{"formula": "a single Ti adatom at a B step (with a triangular microfacet) of Ir(111)", "xc": "RPBE", "remark": "the same calculation in r2SCAN+rVV10 missed its lab check on metal adatoms", "adsorption energy at the step's foot, from the free atom (negative if bound) [eV]": -6.709}